According to MS2, Cd2Hg2SeTe3 (Pmm2) (remark: doubtful: it includes the strain energy of another functional's geometry) has a ΔEf of -0.3 eV/atom. According to r2SCAN, trigonal Ga3PAsSb (P3m1) (remark: without LO-TO splitting) has an ω_max(Γ) of 351 cm^-1.